r2SCAN run on tetragonal MgS (P4, no. 75), (1 2 0) slab finished: E_surf = 0.5 J/m²
RPBE run on hexagonal Pd6Ge2S (P-62m, no. 189), (11-21) slab finished: DFT-RPBE adsorption energy E_ads of H = -0.30 eV
r²SCAN+rVV10, against HSE06's band edges run on TaTeCl3 (P2/c), Sb on Te's site finished: donor ionisation energy (E_C − E_D) = 1.58 eV, acceptor level above the VBM = 1.07 eV, deepest defect transition level, from the nearer of the VBM and CBM = 0.73 eV
r2SCAN run on Y2Ni2O7 (P-1) finished: shear modulus = 38 GPa, Young's modulus (Y) = 98 GPa